{"formula": "dimorphite (tetraarsenic trisulfide)", "case": "-1% biaxial strain parallel to (001)", "xc": "DD-r²SCANH", "remark": "doubtful: the cell may not be fully relaxed", "theoretical smallest direct gap [eV]": 3.485}